Li$_2$AuSb (F$\bar{4}$3m)
functional: r2SCAN+rVV10
calculated bandgap: 0.00 eV

AcAgBi$_2$ (P4/nmm)
functional: phonons alone in r2SCAN, at 300 K
electron mean free path λ at 300 K (r2SCAN): 7.9 nm